formula & symmetry & theory & remark & ω$_{max}$(Γ) [cm⁻¹] \\
\hline
GeSb$_{2}$Se$_{4}$ & R3m & LDA & without LO-TO splitting & 213 \\
MnCoNi & P3m1 & MACE-MPA-0 (machine-learned potential) & without LO-TO splitting & 193 \\
Cd$_{3}$F$_{2}$Br$_{4}$ & I4/mmm & PET-MAD-S 1.6 (machine-learned potential) & without LO-TO splitting & 509 \\
Ga$_{3}$PAsSb & P3m1 & LDA & without LO-TO splitting & 350 \\
TiVSi$_{4}$ & Amm2 & PET-OMAD-S (machine-learned potential) & without LO-TO splitting & 470 \\
CoAuAgGa & P4mm & PBEsol & without LO-TO splitting & 229 \\
ZrMoTe8 & P422 & PET-OMAD-S (machine-learned potential) & without LO-TO splitting & 217 \\
MgBe3O4 & Cm & PBE & without LO-TO splitting & 856 \\
In$_{2}$Ga$_{3}$As$_{4}$Sb & R3m & PBEsol & without LO-TO splitting & 251 \\
W$_{6}$Cr$_{7}$ & R-3m & PBE & without LO-TO splitting & 392 \\
Pb$_{3}$S$_{2}$Se & I4/mmm & PBEsol & without LO-TO splitting & 186 \\
RuIrO$_{4}$ & Cmmm & SevenNet-0 (machine-learned potential) & without LO-TO splitting & 634 \\
Pb2Si3C5 & C2 & PBE & without LO-TO splitting & 794 \\
ZrSiC$_{2}$ & R3m & PBEsol & without LO-TO splitting & 761 \\
Al$_{5}$P$_{4}$As & R3m & LDA & without LO-TO splitting & 470 \\
Hg5Se4Te & I-4m2 & PBEsol+D3 & without LO-TO splitting & 187 \\